Calculated properties

| Compound | Space group | Theory | Remark | Calculated band gap [eV] |
|---|---|---|---|---|
| WVO5 | No. 38 | HISS | doubtful | 0.83 |
| CdAu2SiS3Te | No. 8 | HSE06 hybrid DFT | - | 0.99 |